Task: estimate the DFT (PBEsol) result for the (100) facet of Mg2Cd3S4Se (#44) (slab thickness = 8.2 Å).
Answer: surface energy 0.48 J/m²

Q: What does HISS give for the (10-11) surface of WN2 (P6422) (11.9 Å film) (remark: doubtful: it includes the strain energy of another functional's geometry)?
A: The surface energy is 1.81 J/m².

Q: What does hybrid DFT (HSE06) give for the (110) surface of Ti5In4 (I4/mmm) (7.1 Å film) (remark: doubtful: it includes the strain energy of another functional's geometry)?
A: The surface energy is 1.84 J/m².

Task: estimate the r²SCAN+SOC result for the (110) facet of intermetallic HfZrAuAg (#99) (slab thickness = 4.9 Å).
Answer: surface energy 1.59 J/m²

Q: What does optB86b-vdW give for the (11-20) facet of CuGeAsS (#160) (slab thickness = 9.6 Å) (remark: doubtful: it includes the strain energy of another functional's geometry)?
A: The surface energy is 0.73 J/m².

Q: What does HISS+SOC give for the (010) facet of intermetallic La2NiAgZn (#11) (slab thickness = 4.5 Å) (remark: doubtful: it includes the strain energy of another functional's geometry)?
A: The surface energy is 0.98 J/m².

Task: estimate the DFT (r2SCAN) result for the (001) surface of Hf3TiIn (Cmcm) (8.7 Å film).
Answer: surface energy 1.74 J/m²

Task: estimate the optB86b-vdW+SOC result for the (001) facet of CmAs (#225) (slab thickness = 8.7 Å) (remark: doubtful: it includes the strain energy of another functional's geometry).
Answer: surface energy 0.92 J/m²

Task: estimate the PET-OMat-S (machine-learned potential) result for the (100) facet of Pb5S2Se3 (#71) (slab thickness = 8.5 Å).
Answer: surface energy 0.24 J/m²

Q: What does hybrid DFT (HSE06) give for the (110) facet of intermetallic Co4Pt3Pd2Ni (#123) (slab thickness = 7.5 Å) (remark: doubtful: it includes the strain energy of another functional's geometry)?
A: The surface energy is 1.64 J/m².

Q: What does AM05 give for the (111) surface of Pd2P (Fm-3m) (19.6 Å film) (remark: doubtful: it includes the strain energy of another functional's geometry)?
A: The surface energy is 0.92 J/m².

Task: estimate the DFT (r2SCAN) result for the (10-11) facet of YNi6Ge6 (yttrium nickel germanide) (#191) (slab thickness = 7.7 Å).
Answer: surface energy 1.24 J/m²

Task: estimate the r²SCAN+rVV10 result for the (110) facet of intermetallic Sc3ZnAl2 (#123) (slab thickness = 4.6 Å) (remark: doubtful: the cells may differ in a second way, such as a distortion that only some of them made, so their differences needn't come from the stated change).
Answer: surface energy 1.50 J/m²

Task: estimate the DFT (r2SCAN) result for the (001) facet of LiCaAs (lithium calcium arsenide) (#62) (slab thickness = 3.9 Å).
Answer: surface energy 0.77 J/m²

Task: estimate the hybrid DFT (HSE06) result for the (010) facet of AgCdInSe3 (silver cadmium indium selenide) (#8) (slab thickness = 8.5 Å).
Answer: surface energy 0.27 J/m²

Task: estimate the DFT (LDA) result for the (110) facet of intermetallic AuAg4 (#139) (slab thickness = 6.1 Å) (remark: doubtful: it includes the strain energy of another functional's geometry).
Answer: surface energy 1.54 J/m²